Calculated properties

According to r²SCAN, MnCdAl2 (I4/mmm) has a magnetic moment of 0.00 μB/atom.
At the SevenNet-0 (machine-learned potential) level, In3S4 (Fd-3m) (-2% biaxial strain in the (001) plane) shows an energy relative to the unstrained cell of 1.420 meV/atom and a mean in-plane stress, positive in tension of -0.492 GPa.
At the AM05 level, GaPdZr₆ (Pm3̄) shows a density of states within about 0.2 eV of the Fermi level of 1.147 states/eV per atom.
According to HSE06, BiMgKI₆ (P312) (at 3 GPa) has a computed band gap of 3.44 eV.